First-principles data

Crystal & Symmetry & Case & Theory & Remark & Result \\
\hline
monoclinic hafnium oxide & P21/c & tantalum substituting for hafnium, charge 0, spin 1/2, about C1 symmetry, nucleus: Hf with 7 O at 2.04 to 2.26 Å, 3.29 Å from the atom with the most spin & r2SCAN on HSE06 geometries & hardly checked against measurements for such a metal; the isotropic part lacks core polarization & isotropic ¹⁷⁷Hf hyperfine coupling a 5.49 MHz; axial ¹⁷⁷Hf hyperfine coupling b (A∥ = a + 2b) 0.21 MHz \\
AlBr3 on α-cristobalite SiO2(101) with 4.9 single silanols per nm² & - & coverage 0.61 per nm², intact & r2SCAN+rVV10 & this method missed its lab check; counts from the monomer, though the vapour can be largely dimers & adsorption energy (negative if bound) -1.69 eV \\
amorphous InGaZnO4 of low density (5.24 g/cm³) & - & O atom (neighbours Zn at 1.84 Å (which has 3 O), Ga at 1.86 Å (4 O), Zn at 1.90 Å (4 O); 3.05 Å from the defect) at an O vacancy (charge +2; the missing O was bonded to 2 Ga and 1 Zn; nearest metals Zn at 2.8 Å, Ga at 3.0 Å, Ga at 3.1 Å, Ga at 3.1 Å and Zn at 3.1 Å) & LAK ΔSCF on r2SCAN geometries & not checked against measurements; a learned potential made the glass; includes a lasting rearrangement of the glass; without the cell's charged background, about 0.2 eV higher per unit of positive charge & core-level O 1s binding-energy shift (relative to its element's mean in the defect-free film) 0.70 eV \\
tetragonal CuAl2 (copper dialuminide) & I4/mcm & manganese substituting for aluminum & RPBE on r2SCAN geometries & not checked against measurements & solution energy (against bulk Mn and bulk Al) 0.43 eV \\